First-principles data

Crystal; Symmetry; System; Method; Remark; Result
surface reaction SiH2I* → SiHI* + H* on the Ni-terminated δ-Ni2Si(100) surface (axes b < a < c); -; -; optB88-vdW//rev-vdW-DF2; "not checked against measurements; a pose with a barely broken bond is lower"; reaction energy (each species adsorbed separately) 0.22 eV
amorphous SiN:H network in which H makes up 20% of the atoms (Si44N62H26 cell); -; one H2O molecule, static, min.-energy site, 1 cell, d(center–nearest atom) = 2.06 Å in pristine glass, min. contact d(H···H) = 1.69 Å; r2SCAN+rVV10; "the glass is a bond-switching model; for the intact gas, which may also react with the glass"; "harmonic wavenumber of the guest with the glass held still (7th highest mode) 270 cm-1; harmonic wavenumber of the guest with the glass held still (8th highest mode) 210 cm-1; harmonic wavenumber of the guest with the glass held still (9th highest mode) 150 cm-1"
bilayer of MoSSe (Se-Mo-S from the bottom) on MoSe2 sliding from AbA BcB to AbA CaC stacking; -; sites labeled bottom to top, uppercase for anions and lowercase for cations, strained to the same lattice parameter; optB86b-vdW; not checked against measurements; "lattice constant 3.257 Å; change in the electrostatic potential step (vacuum above minus below) 90.2 mV; switchable 2D polarization (half the magnitude of the change in the vertical dipole per area) 0.399 pC/m"
monoclinic HfO2; P21/c; Sr on Hf's site, net spin 1 μB at charge -1 and 0 μB at charge -2; HSE; one charge is never the lowest (negative U); "mass-weighted displacement ΔQ between the charge states (-1/-2) 3.63 amu^½ Å; largest displacement of an atom between the charge states (-1/-2) 0.26 Å"